Computed values

orthorhombic Ca3AlP3 (calcium aluminum phosphide) (Pnma, orthorhombic); DFT-r2SCAN; splitting of the top two valence bands: 0.00 eV
tetragonal Ag3InAl2Se6 (silver indium aluminum selenide) (I-4, tetragonal); r2SCAN+rVV10; splitting of the top two valence bands: 0.01 eV
Cs2Bi2ZnSe5 (Pnma); r2SCAN+rVV10; splitting of the top two valence bands: 0.00 eV
tetragonal MgP4 (magnesium phosphide) (P41212, tetragonal); DFT-r2SCAN; splitting of the top two valence bands: 0.00 eV